First-principles data

formula	symmetry	case	method	remark	result	observed
CdHgMg4S6	P3m1	-	mBJ	-	effective mass of electrons 0.37 m₀	-
tetragonal Nb2VRh	P4/mmm, No. 123	+4.5% biaxial strain in the (001) plane, other dimensions held	PET-OMAD-S (machine-learned potential)	without LO-TO splitting	highest phonon wavenumber at q = 0 (without LO–TO splitting) 244 cm-1	-
B8 MgTe	-	-	PBEsol+D3(BJ)	-	energy difference ΔE with respect to the R3m phase -143.1 meV/atom	-
In3TiAl2Sb6	Pmm2	-	hybrid DFT (HSE06)	-	largest atomic spin magnetic moment 1.017 Bohr magnetons	-
Mg6GaAl	P4/mmm	-	PET-MAD-S 1.6 (machine-learned potential)	-	volume 20.3 Å³ per atom	-
rhombohedral ordered Ga0.8Al0.2Sb	R3m, No. 160	-	DFT (r2SCAN)	-	harmonic average of the effective mass of holes over crystal directions 0.080 m₀	-
tetragonal LaTiPt2Zn	I-4m2, No. 119	+2.25% biaxial strain in the (100) plane	DFT (r2SCAN)	-	lowest optical phonon frequency at Γ (imaginary shown as negative) 72.76 cm-1	-
trigonal HgTe	P3221, No. 154	-	MS-B86bl	doubtful: it relaxed to a cell whose proportions differ from the given one's by over 8%	theoretical Eg (direct) 1.739 eV	HgTe (F-43m): band gap 0.0 eV (300 K)
orthorhombic LuSc2InGaN5	Imm2, No. 44	-	hybrid DFT (HSE06)	-	average bond length from Lu to its 6 closest atoms 2.302 Å	-
Ca2O2Cl3	C2/m	-1% uniaxial strain along [100]	hybrid DFT (HSE06)	without LO-TO splitting	highest phonon wavenumber at q = 0 (without LO–TO splitting) 1229 cm-1	-
monoclinic GaAlBiSb	Cc, No. 9	+1.5% shear strain between [001] and [010]	DFT-PBEsol	-	lowest optical phonon frequency at Γ (imaginary shown as negative) 41.14 cm-1	-
rhombohedral CdAlAsTe	R3m, No. 160	-	M08-HX	-	theoretical Eg (direct) 3.605 eV	-